Computed values

| Compound | System | Theory | Remark | TS energy referenced to the separated reactants, neutral dangling bond and gas-phase H₂S [eV] |
|---|---|---|---|---|
| a Si dangling bond (backed by three Si) near the interface of HfSiO4 on Si(001) | 0.6 Å into the Si from interface 1, the upper (001) face of Si against HfSiO4, total charge 0, reaction: Si• + H2S → Si-SH + H | HSE06 | one path at one site in one model; a route with other bond changes is lower; the released atom ends up bonded, not free; an end point may not be fully relaxed; more than one step, with one saddle converged; not checked against measurements | 1.31 |